Simulation summary

crystal & symmetry & method & m$_{e}$* [mₑ] \\
\hline
TiAuAl & F-43m, No. 216 & DFT-PBEsol & 0.60 \\
YSc$_{2}$InN$_{4}$ & C2/m, No. 12 & WC & 0.43 \\